Simulation summary

Within r2SCAN+rVV10, BiLaOSe2 in P4/nmm is found to have a formation enthalpy of -1.94 eV atom⁻¹.